Simulation summary

Crystal, Symmetry, System, Method, Remark, "log₁₀ ceq (dissolved Ar atoms per host atom, T = 100 °C)", "log₁₀ ceq (dissolved Ar atoms per host atom, T = 400 °C)", "log₁₀ ceq (dissolved Ar atoms per host atom, T = 800 °C)"
trinickel silicide, Pm-3m, "Ar_{i}, Ar on the Si site with that Si pushed off-site, p(Ar) = 1 bar, provided no compound forms", RPBE on rescaled r2SCAN geometries, "not checked against measurements; the lowest interstitial has a host atom off its site, which may take a high barrier to reach; in the undisturbed crystal it would dissolve less, bind to vacancies more strongly and perhaps move faster; the small cell strains the interstitial, raising its energy", -156.2, -89.0, -57.8